First-principles data

r²SCAN+rVV10 predicts that a 3-atom Sn cluster on bare β-Si3N4(0001) (lowest flat-lying form) (remark: the surface is metastable, as it has a lower form) has a shortest Sn-Sn distance in the cluster of 3.41 Å, a shortest bond length to surface N of 2.13 Å, a cluster charge by Bader (QTAIM) partitioning of 1.97 e, a m_s of the cluster (Hirshfeld, net) of 0.0 μ_B and an adhesion energy from a single-point free-cluster reference at the supported geometry (positive if bound) of 9.09 eV.